compound & space group & system & method & remark & result & experiment \\
\hline
AgCuF8Sr2 & Fmmm & - & DFT-HSE06 & - & electron effective mass 1.98 m0 & - \\
Al5Nb & R-3c & - & DFT (LDA) & - & ΔE_f -0.25 eV per atom & - \\
GeIO2Sb & I4mm & - & B3PW91 & - & calculated lowest direct band-gap energy E_dir 3.024 eV & - \\
AsCuNi & P4/nmm & - & DFT-PBEsol & - & product of resistivity and electron mean free path along the c direction 9.153 10⁻¹⁶ Ω m² & - \\
AlMn & P4/mmm & - & rVV10 & - & lowest zone-centre optic mode frequency (negative when imaginary) 331.5 cm⁻¹ & - \\
PPt5Ti & P4/mmm & - & HISS & - & cell volume per atom 14.9 Å³/atom & - \\
As2Cs2Na3Rb & R-3m & - & DFT (LDA) & - & cell volume per atom 36.1 Å³/atom & - \\
Ag2BaMgO8V2 & P-3 & [1-100] axis strained uniaxially by +2.25% & HSE12s & - & calculated lowest direct band-gap energy E_dir 5.032 eV; total energy per atom referenced to zero strain 2.135 meV/atom; uniaxial stress (+ tensile, − compressive) 2.235 GPa & - \\
Cu2HgSe4Si & I-42m & -4.5% (001) biaxial strain, out-of-plane dimension fixed & PET-OMAD-S (machine-learned potential) & without LO-TO splitting & ω_max(Γ) 459 cm⁻¹ & - \\
Au4Ga3Hf4In & P-43m & at p = 3 GPa & r2SCAN+D3(BJ) & - & cell volume per atom 19.9 Å³/atom & - \\
AgC2Cu & C2/m & with the lattice vectors of AgCuO2 & SOGGA & - & density of electronic states g(E) within roughly 0.2 eV on either side of the Fermi level 0.241 states/eV per atom; average Fermi velocity 3.452 10⁵ m/s; intraband plasma frequency ω_p (isotropic average) 2.881 eV; (ρλ)_avg over directions 25.98 10⁻¹⁶ Ω m² & - \\
MgO3Sn & P21/m & +3% (001) biaxial strain, out-of-plane dimension fixed & PBEsol+D3 & - & calculated E_gap 1.53 eV & MgO3Sn (phase not stated): optical gap 3.38 eV (film, direct allowed, spray-deposited from 1:1 Mg:Sn solution, annealed at 500 C, Tauc plot) \\
Cs3RbSb2F10 & Amm2 & - & DFT (LDA) & - & cell volume per atom 19.0 Å³/atom & - \\
Mo2NiRh & I4/mmm & - & DFT-PBEsol & - & product of resistivity and electron mean free path along the c direction 9.121 10⁻¹⁶ Ω m²; polycrystalline Poisson's ratio ν (Hill average) 0.312; longitudinal wave velocity of the polycrystalline aggregate 6.354 km/s; speed of sound (shear waves, polycrystal) 3.321 km/s; Debye temperature from elastic constants 464.1 K & - \\
Hf2Te6Ti & P-3m1 & - & MS2 & - & density of electronic states g(E) within roughly 0.2 eV on either side of the Fermi level 0.344 states/eV per atom & - \\
Ir2CuZn & P4mm & - & MACE-MPA-0 (machine-learned potential) & - & cell volume per atom 13.7 Å³/atom & - \\
Bi2Te3-type In2Te3 & - & [11-20] axis strained uniaxially by +4.5% & r2SCAN+D3(BJ) & - & unit-cell parameter c 28.88 Å; mass density 6.506 g cm⁻³; mean nearest-neighbour distance 2.909 Å; min. Te–1NN distance 2.866 Å; maximum first-shell Te–neighbour separation r_max 3.206 Å; avg. transverse strain ε_T -1.610 % & In2Te3 (tetradymite type, R-3m): a = 4.27, c = 29.65 Å (high-pressure phase); unstrained In2Te3 (sphalerite, F-43m): density 5.8 g/cm³ (high-temperature form) \\
HgSe2TeZn2 & Cm & - & DFT-r2SCAN & - & min. Se–1NN distance 2.458 Å; maximum first-shell Se–neighbour separation r_max 2.626 Å & - \\
BrS3Sb2ScSe & Cm & - & DFT-PBEsol & - & static k value 41.2 & - \\
PbSnSSe & R3m & at 4.5 GPa & DFT-r2SCAN & without LO-TO splitting & ω_max(Γ) 202 cm⁻¹ & - \\
LuTaN2O & Pmc21 & - & DFT-r2SCAN & without LO-TO splitting & ω_max(Γ) 931 cm⁻¹ & - \\
P2Ru3Ti2 & R3m & - & DFT-r2SCAN & without LO-TO splitting & ω_max(Γ) 329 cm⁻¹ & - \\
In2Al4Sb3As3 & P3m1 & - & DFT-PBEsol & - & lowest zone-centre optic mode frequency (negative when imaginary) 24.29 cm⁻¹ & - \\
trigonal BaSi2 & P-3m1 & +1.5% (10-10) biaxial strain, out-of-plane dimension fixed & DFT-PBEsol & - & lowest zone-centre optic mode frequency (negative when imaginary) 135.2 cm⁻¹ & - \\